rev-vdW-DF2 predicts that Hf(CH3)2Cp2 adsorbed on Si-terminated HfSi(210) (axes b < c < a) has a ZPE change on adsorption of 0.02 eV, a net Bader charge of the adsorbate of -0.06 e, an adsorbate-induced work function change, one adsorbate per 2.14 nm² of -0.88 eV and a highest harmonic vibrational frequency of the adsorbate of 3152 1/cm.
rev-vdW-DF2 predicts that CH3NH2 on θ-CuAl2(101), Al/Cu termination has a ZPE change on adsorption of 0.07 eV, a net Bader charge of the adsorbate of -0.09 e, an adsorbate-induced work function change, one adsorbate per 1.41 nm² of -0.70 eV and a highest harmonic vibrational frequency of the adsorbate of 3330 1/cm.